Q: What does r²SCAN+U give for PbPuF₆ in R-3m?
A: The Pb 6s orbital occupancy per atom is 1.9, the barycentre of the filled part of the Pb 6s band referenced to the valence band edge E_v is -4.95 eV, the Pb 6p orbital occupancy per atom is 0.6, the barycentre of the filled part of the Pb 6p band referenced to the valence band edge E_v is -4.39 eV, the Pu 6d orbital occupancy per atom is 1.1 and the barycentre of the filled part of the Pu 6d band referenced to the valence band edge E_v is -3.97 eV.

Task: estimate the DFT-r2SCAN result for Sc₄NiPt₃ in Pmmm.
Answer: spectral position of the reflectivity minimum 440 nm and reflectance R(λ_dip) 23 %

Task: estimate the DFT-r2SCAN result for EuZn in Pm-3m.
Answer: Im ε_inter at ħω = 0.5 eV 34, Im ε_inter at ħω = 0.75 eV 54, Im ε_inter at ħω = 1 eV 28, Im ε_inter at ħω = 1.25 eV 27, Im ε_inter at ħω = 1.5 eV 18 and Im ε_inter at ħω = 2 eV 11

Q: What does DFT-r2SCAN give for BaNi₁₂B₆ in R-3m?
A: The elastic constant C11 is 304 GPa, the elastic constant C12 is 117 GPa, the elastic constant C13 is 103 GPa, the elastic constant C33 is 304 GPa, the elastic constant C44 is 101 GPa and the elastic constant C14 is -2.4 GPa.

Task: estimate the r²SCAN+rVV10 result for CsBiBeTe3 in P21/m.
Answer: barycentre of the filled part of the Te 5s band referenced to the valence band edge E_v -10.33 eV, Te 5p orbital occupancy per atom 4.5 and barycentre of the filled part of the Te 5p band referenced to the valence band edge E_v -1.80 eV

Task: estimate the DFT-r2SCAN result for YBi(PO4)2 in I-4m2.
Answer: energy above hull (E_hull) 22 meV/atom, E_coh 5.66 eV atom⁻¹, volumetric mass density 5.39 g/cc and spin-orbit-corrected formation energy per atom -2.623 eV atom⁻¹

Task: estimate the r²SCAN+rVV10 result for C7H10CuF6NS2 in C2/c.
Answer: electron effective mass along b 4.8 m₀ and effective mass of electrons at an angle of 2° to the crystallographic a axis 6.6 m₀

Q: What does DFT-r2SCAN give for yttrium metaphosphate in P2₁/m?
A: The conduction-band effective mass at 26° from [101] is 0.55 m₀, the electron effective mass along b is 0.56 m₀ and the effective mass of electrons in the [10−1] direction is 0.59 m₀.